hexagonal InNi3, -1.6% strain applied along the [1-100] axis | PBEsol+DMFT | largest lasting moment of a d shell in the paramagnet 0.184 μB | largest instantaneous moment of a d shell 1.004 μB | mass enhancement of the quasiparticles 1.849